Computed values

crystal  space group  method  remark  ΔE_f [eV per atom]
La6RhCo2  P-31m  PBEsol  -  -0.2
VMoSi4  Cmme  AM05  doubtful: it includes the strain energy of another functional's geometry  -0.6
CeIr2Ge2  P4/nmm  PBEsol  -  -0.8
MgYCu2  Fm-3m  HSE06  -  -0.2
FeCo4Ni4  I4/mmm  r2SCAN+rVV10  doubtful: it includes the strain energy of another functional's geometry  0.0
Sn2Ge2SeTe3  Cm  PET-MAD-S 1.6 (machine-learned potential)  -  -0.2
LiCuHPS4  P1  SG4  -  -0.4
AsNF2  Cmc21  rVV10  -  -0.9